Calculated properties

fifth intermediate in the aqueous cleavage of the Si-N bond of Si(NHSiH3)F2-NHSiH3 (a cluster model of silicon nitride) by HF with HCl, 3 further explicit waters, etchant at 1 mol/L, its parts already together, associative path; at this point: adduct by B3LYP-D4/C-PCM => Si(central)–N(leaving) bond length 1.952 angstrom, interatomic distance between Si and O in the new bond 1.752 angstrom, angle θ between the newly formed bond and the bond to the leaving group (LG) 90 °